{"compound": "trititanium aluminide (Ti3Al)", "space_group": "P63/mmc", "system": "atomic site-swapping disorder, LRO parameter 0.00, ordered = 1, random = 0", "method": "DFT (PBEsol)", "typical Al–Al NN distance [Å]": 2.80, "typical shortest Al–Ti distance for each Al atom [Å]": 2.78, "typical Ti–Ti NN distance [Å]": 2.78}
{"compound": "Ru2Al3", "space_group": "I4/mmm", "system": "random distribution of Ru on the Al sublattice, concentration 20% on the aluminum sublattice, 12.0 per 100 sites overall", "method": "DFT (PBEsol)", "remark": "a cell changed shape, which a film might not allow", "typical Al–Al NN distance [Å]": 2.72, "typical shortest Al–Ru distance for each Al atom [Å]": 2.51, "typical Ru–Ru NN distance [Å]": 2.62}
{"compound": "titanium aluminide (TiAl)", "space_group": "P4/mmm", "system": "vacancies created by randomly removing Al atoms, concentration 6% on the aluminum sublattice, 2.9 per 100 sites overall", "method": "DFT (PBEsol)", "typical Al–Al NN distance [Å]": 2.79, "typical shortest Al–Ti distance for each Al atom [Å]": 2.80, "typical Ti–Ti NN distance [Å]": 2.79}
{"compound": "hafnium mononitride (HfN)", "space_group": "Fm-3m", "system": "random distribution of Al on the Hf sublattice, concentration 24% on the hafnium sublattice, 12.0 per 100 sites overall", "method": "DFT (PBEsol)", "typical Al–Al NN distance [Å]": 3.01, "typical shortest Al–Hf distance for each Al atom [Å]": 3.08, "typical shortest Al–N distance for each Al atom [Å]": 2.05, "typical Hf–Hf NN distance [Å]": 3.09, "typical shortest Hf–N distance for each Hf atom [Å]": 2.20, "typical N–N NN distance [Å]": 2.91}
{"compound": "AuAl in the amorphous state", "system": "melt-and-quench method", "method": "DFT (PBEsol)", "remark": "a learned potential made the glass", "characteristic distance from Al to its nearest Al neighbour [Å]": 2.87, "typical Al→Au NN distance [Å]": 2.56, "characteristic distance from Au to its nearest Au neighbour [Å]": 2.84}
{"compound": "NiAl", "space_group": "Pm-3m", "system": "randomly placed Ni atoms on Al sites, 6.1 per 100 lattice sites, or 12% of the Al sites", "method": "DFT (PBEsol)", "typical Al–Al NN distance [Å]": 2.82, "typical shortest Al–Ni distance for each Al atom [Å]": 2.43, "typical Ni–Ni NN distance [Å]": 2.49}
{"compound": "ZrN", "space_group": "Fm-3m", "system": "randomly placed Al atoms on Zr sites, 2.9 per 100 lattice sites, or 6% of the Zr sites", "method": "DFT (PBEsol)", "typical Al–Al NN distance [Å]": 4.85, "typical shortest Al–Zr distance for each Al atom [Å]": 3.17, "typical shortest Al–N distance for each Al atom [Å]": 2.11, "typical Zr–Zr NN distance [Å]": 3.19, "typical shortest Zr–N distance for each Zr atom [Å]": 2.26, "typical N–N NN distance [Å]": 3.19}
{"compound": "Mo3Al", "space_group": "Pm-3n", "system": "randomly placed Mo vacancies, 6.2 per 100 lattice sites, or 8% of the Mo sites", "method": "DFT (PBEsol)", "typical Al–Al NN distance [Å]": 4.10, "typical shortest Al–Mo distance for each Al atom [Å]": 2.68, "typical Mo–Mo NN distance [Å]": 2.44}
{"compound": "CuAl", "space_group": "C2/m", "system": "vacancies created by randomly removing Al atoms, concentration 24% on the aluminum sublattice, 12.0 per 100 sites overall", "method": "DFT (PBEsol)", "remark": "the lattice partly rebuilt itself on relaxing; a cell changed shape, which a film might not allow; not fully relaxed", "typical Al–Al NN distance [Å]": 2.72, "typical shortest Al–Cu distance for each Al atom [Å]": 2.44, "typical Cu–Cu NN distance [Å]": 2.46}
{"compound": "ruthenium aluminide (RuAl)", "space_group": "Pm-3m", "system": "random distribution of Ru on the Al sublattice, concentration 12% on the aluminum sublattice, 6.1 per 100 sites overall", "method": "DFT (PBEsol)", "typical Al–Al NN distance [Å]": 2.94, "typical shortest Al–Ru distance for each Al atom [Å]": 2.56, "typical Ru–Ru NN distance [Å]": 2.61}
{"compound": "Cu", "space_group": "Fm-3m", "system": "randomly placed Al atoms on Cu sites, 5.8 per 100 lattice sites", "method": "DFT (PBEsol)", "typical Al–Al NN distance [Å]": 3.28, "typical shortest Al–Cu distance for each Al atom [Å]": 2.51, "typical Cu–Cu NN distance [Å]": 2.51}
{"compound": "titanium mononitride (TiN)", "space_group": "Fm-3m", "system": "random distribution of Al on the Ti sublattice, concentration 12% on the titanium sublattice, 5.8 per 100 sites overall", "method": "DFT (PBEsol)", "typical Al–Al NN distance [Å]": 2.92, "typical shortest Al–Ti distance for each Al atom [Å]": 2.97, "typical shortest Al–N distance for each Al atom [Å]": 2.02, "typical Ti–Ti NN distance [Å]": 2.93, "typical shortest Ti–N distance for each Ti atom [Å]": 2.08, "typical N–N NN distance [Å]": 2.91}
{"compound": "PtAl", "space_group": "P213", "system": "vacancies created by randomly removing Al atoms, concentration 12% on the aluminum sublattice, 6.2 per 100 sites overall", "method": "DFT (PBEsol)", "typical Al–Al NN distance [Å]": 2.94, "typical shortest Al–Pt distance for each Al atom [Å]": 2.54, "typical Pt–Pt NN distance [Å]": 2.93}
{"compound": "IrAl", "space_group": "Pm-3m", "system": "random distribution of Ir on the Al sublattice, concentration 24% on the aluminum sublattice, 11.8 per 100 sites overall", "method": "DFT (PBEsol)", "remark": "a cell changed shape, which a film might not allow", "typical Al–Al NN distance [Å]": 2.82, "typical shortest Al–Ir distance for each Al atom [Å]": 2.54, "typical Ir–Ir NN distance [Å]": 2.67}
{"compound": "Ir", "space_group": "Fm-3m", "system": "randomly placed Al atoms on Ir sites, 5.8 per 100 lattice sites", "method": "DFT (PBEsol)", "typical Al–Al NN distance [Å]": 3.46, "typical shortest Al–Ir distance for each Al atom [Å]": 2.68, "typical Ir–Ir NN distance [Å]": 2.69}
{"compound": "molybdenum (Mo)", "space_group": "Im-3m", "system": "random distribution of Al on the Mo sublattice, defect-to-lattice-site ratio 12.0:100", "method": "DFT (PBEsol)", "typical Al–Al NN distance [Å]": 2.93, "typical shortest Al–Mo distance for each Al atom [Å]": 2.70, "typical Mo–Mo NN distance [Å]": 2.65}